First-principles data

Task: estimate the MACE-MPA-0 (machine-learned potential) result for RuIrO₄ [P2₁/c] (-4.5% biaxial strain parallel to (001)).
Answer: energy relative to the unstrained cell 60.07 meV/atom and mean in-plane stress, positive in tension -21.50 GPa

Q: What does PET-MAD-S 1.6 (machine-learned potential) give for GeSi₅N₈ [Pm] (+3% biaxial strain parallel to (010))?
A: The energy relative to the unstrained cell is 30.53 meV/atom and the mean in-plane stress, positive in tension is 14.66 GPa.

Task: estimate the LDA result for fcc aluminium (-3.6% biaxial strain parallel to (110)) (remark: doubtful: it includes the strain energy of another functional's geometry).
Answer: energy relative to the unstrained cell 3.531 meV/atom

Task: estimate the PET-OMat-S (machine-learned potential) result for Ca₄GeN₄ [P2₁/c] (+1.5% biaxial strain parallel to (010)).
Answer: energy relative to the unstrained cell 3.850 meV/atom and mean in-plane stress, positive in tension 2.549 GPa

Task: estimate the r²SCAN+rVV10 result for BaSrHf₂O₆ [P4/mmm] (-1.5% biaxial strain parallel to (001)).
Answer: energy relative to the unstrained cell 8.980 meV/atom and mean in-plane stress, positive in tension -6.838 GPa

Q: What does PET-OMAD-S (machine-learned potential) give for gamma-molybdenum monocarbide [P6̄m2] (shear strain of +1.5% between the [11̄00] and [112̄0] directions)?
A: The energy relative to the unstrained cell is 1.444 meV/atom and the shear stress is 2.998 GPa.

Task: estimate the Vashishta (force field) result for 14H-carborundum (+0.5% biaxial strain parallel to (101̄0)).
Answer: energy relative to the unstrained cell 0.739 meV/atom and mean in-plane stress, positive in tension 2.278 GPa

Q: What does MACE-MPA-0 (machine-learned potential) give for YSc₃AlInN₆ [Pmm2] (uniaxially strained by -1.6% along [100])?
A: The energy relative to the unstrained cell is 3.356 meV/atom and the uniaxial stress, positive in tension is -5.734 GPa.